Within DFT-r2SCAN, tetragonal HfPd7Ga2 [I4/mmm, no. 139] is found to have a product of resistivity and electron mean free path along the least favourable axis of 45.5 ×10⁻¹⁶ Ω m².
cubic TiFeIrSn [F-43m, no. 216] was studied in DFT-r2SCAN, where its Fe–Sn nearest-neighbor distance equals 2.70 Å, its Ti–Fe nearest-neighbor distance equals 2.70 Å and its Ti–Ir nearest-neighbor distance equals 2.70 Å.
Within DFT-r2SCAN, orthorhombic niobium subnitride [Pnnm, no. 58] is found to have a plasma energy ħω_p of 5.21 eV, a r.m.s. Fermi speed of 5.54 ×10⁵ m/s, a ρ_0λ product of 10.6 ×10⁻¹⁶ Ω m², a min. plasma freq. of 4.71 eV, a maximum Drude plasma frequency of 5.92 eV and a ρλ along the most favorable axis of 8.89 ×10⁻¹⁶ Ω m².
Within DFT-r2SCAN, hexagonal SrRh3B2 [P6/mmm, no. 191] is found to have an atomic volume of 13.5 A^3/atom.
Within DFT-r2SCAN, tetragonal Sc2RuSn [P4/mmm, no. 123] is found to have an E_f of -0.65 eV per atom.
Zr3Ni8Zn [R3m] was studied in DFT-r2SCAN, where its density of states at the Fermi energy equals 0.63 per eV per atom.
monoclinic Tl2Tm2PaSe6 [C2/m, no. 12] was studied in DFT-HSE06 (remark: 4f levels left out), where its calculated E_gap equals 2.17 eV.
Within DFT-r2SCAN, Sr2Pt4Si2As [I-4m2] is found to have an atomic volume of 19.9 A^3/atom.
triclinic ordered Cs0.5Na0.5FeBr4 [P-1, no. 2] was studied in r²SCAN+U+rVV10, where its Cs 5p electron count per atom (filled states) equals 6.0, its occupied Cs 5p band centre relative to the VBM equals -6.71 eV, its Fe 3d electron count per atom (filled states) equals 5.9, its occupied Fe 3d band centre relative to the VBM equals -5.43 eV, its Br 4p electron count per atom (filled states) equals 5.5 and its occupied Br 4p band centre relative to the VBM equals -1.36 eV.
YSc4Pt5 [P4/mmm] was studied in DFT-r2SCAN, where its product of resistivity and electron mean free path along the least favourable axis equals 34.3 ×10⁻¹⁶ Ω m².
CaMn2Ga9 [P6/mmm] was studied in DFT-r2SCAN, where its size of the Mn NMR quadrupolar coupling C_Q equals 27.2 MHz and its highest nuclear quadrupole resonance frequency of manganese equals 8.16 MHz.
tetragonal Sc4RuRh3 [I4/mmm, no. 139] was studied in DFT-r2SCAN, where its average volume of scandium atoms by Bader partitioning equals 10.0 Å3, its average volume of ruthenium atoms by Bader partitioning equals 22.9 Å3 and its average volume of rhodium atoms by Bader partitioning equals 22.8 Å3.
Within DFT-r2SCAN, orthorhombic WCrB [Pmma, no. 51] is found to have a DOS(E_F) (with SOC) of 0.40 per eV per atom and a cohesive energy with SOC of 6.03 eV per atom.
monoclinic LaMnInSe3 [P2_1/m, no. 11] was studied in r²SCAN+rVV10, where its valence-band separation E_v1 − E_v2 within the VBM spin channel equals 0.34 eV.
Within DFT-r2SCAN, NiInS2 [Cc] is found to have an average volume of nickel atoms by Bader partitioning of 13.6 Å3, an average volume of indium atoms by Bader partitioning of 19.2 Å3 and an average volume of sulfur atoms by Bader partitioning of 24.8 Å3.
Within DFT-r2SCAN, Ca5Ga6O14 [Cmc21] is found to have an incompressibility of 106 GPa.
Within r²SCAN+U, monoclinic Tl2NiPtO6 [C2/m, no. 12] is found to have an atomic volume of 11.8 A^3/atom.
rhombohedral AgSnTe2 [R-3m, no. 166] was studied in r²SCAN+rVV10, where its modulus of rigidity equals 27.6 GPa, its modulus of elasticity in tension equals 71.7 GPa, its Poisson coefficient equals 0.30, its density equals 7.35 g/cm^3, its modulus of hydrostatic compression equals 59.6 GPa and its A^U equals 0.60.
Zr3Co2NiAl3 [P-62m] was studied in DFT-r2SCAN, where its incompressibility equals 143 GPa.
Within DFT-r2SCAN, La2Ni3RhP4 [P-4m2] is found to have a μ_0M of 0.091 T and a spin polarisation at the Fermi level of 4 %.
VMoGaC [P-6m2] was studied in DFT-r2SCAN, where its absorption cross section per particle volume (C_abs/V) for a small sphere immersed in water, 400 to 700 nm equals 11 μm²/μm³ and its absorption cross section per particle volume (C_abs/V) for a small sphere immersed in water, 700 to 1350 nm equals 6.2 μm²/μm³.
Within DFT-r2SCAN, monoclinic potassium yttrium double tungstate [C2/c, no. 15] is found to have an average Bader charge of K of 0.88 e, an average Bader charge of Y of 2.32 e, an average Bader charge of W of 3.08 e and an average Bader charge of O of -1.17 e.
tetragonal Pd5TlSb [P4/mmm, no. 123] was studied in DFT-r2SCAN, where its product of resistivity and electron mean free path along the least favourable axis equals 37.7 ×10⁻¹⁶ Ω m².
Within DFT-r2SCAN, tetragonal CuNi3Se4 [P-4m2, no. 115] is found to have a modulus of rigidity of 14.0 GPa, a modulus of elasticity in tension of 39.5 GPa, a Poisson coefficient of 0.42, a density of 6.05 g/cm^3, a modulus of hydrostatic compression of 78.1 GPa and an A^U of 0.72.
orthorhombic Ag5PTe4Br2 [Amm2, no. 38] was studied in r²SCAN+rVV10, where its electric field gradient (EFG) V_zz at phosphorus nuclei equals -1.10 ×10²¹ V/m², its quadrupole asymmetry parameter for phosphorus equals 0.24, its electric field gradient (EFG) V_zz at bromine nuclei equals -11.7 ×10²¹ V/m², its quadrupole asymmetry parameter for bromine equals 0.08, its size of the Br NMR quadrupolar coupling C_Q equals 87.6 MHz and its highest nuclear quadrupole resonance frequency of bromine equals 43.8 MHz.
Within DFT-r2SCAN, GaTa(PO4)2(SO4) [Cc] is found to have an electron DOS mass m_de of 4.8 m_e, a conduction band effective density of states N_c at room temperature of 2.7e+20 cm⁻³, an energy offset of the second conduction band from the first of 0.07 eV, a hole effective mass m_h* of 5.4 m_e, a valence band DOS mass of 7.8 m_e and an effective valence band density of states (300 K) of 5.4e+20 cm⁻³.
monoclinic Ca2NbN3 [C2/c, no. 15] was studied in DFT-r2SCAN, where its pressure derivative of the band gap equals -4.0 meV/GPa, its calculated volume deformation potential of the band gap a_V equals 0.50 eV, its calculated V(∂E_g^dir/∂V) equals 0.80 eV and its modulus of hydrostatic compression equals 124 GPa.
rhombohedral Hf2ZnC [R-3m, no. 166] was studied in DFT-r2SCAN, where its Hf 5d electron count per atom (filled states) equals 3.1, its occupied Hf 5d band centre relative to E_F equals -2.69 eV, its Zn 3d electron count per atom (filled states) equals 9.9, its occupied Zn 3d band centre relative to E_F equals -7.23 eV, its C 2p electron count per atom (filled states) equals 3.3 and its occupied C 2p band centre relative to E_F equals -3.55 eV.
tetragonal Rb2NaVOF5 [I4mm, no. 107] was studied in r²SCAN+U, where its magnetic moment per atom equals 0.10 μB/atom.
Within DFT-r2SCAN, Ni2HfSi [P63/mmc] is found to have an unscreened free-electron (Drude) plasma energy of 3.76 eV, a smallest principal value of unscreened ħω_p of 2.31 eV, a lowest plasmon energy ħω_pl of 16.88 eV, a percentage of solar radiation absorbed by an opaque slab of 50 %, a fraction of daylight transmitted by a 10-nm-thick film of 31 % and a spectral width of the indefinite-permittivity range of 0.13 eV.
monoclinic La2B5 [C2/c, no. 15] was studied in DFT-r2SCAN, where its elastic stiffness constant C11 equals 196 GPa, its elastic stiffness constant C12 equals 19.6 GPa, its elastic stiffness constant C13 equals 79.2 GPa, its elastic stiffness constant C22 equals 261 GPa, its elastic stiffness constant C23 equals 34.6 GPa and its elastic stiffness constant C33 equals 233 GPa.
tetragonal Y2Au4CdIn [P4/mmm, no. 123] was studied in DFT-r2SCAN, where its imaginary part of the interband dielectric function at 3 eV equals 6.1 and its imaginary part of the interband dielectric function at 5 eV equals 6.6.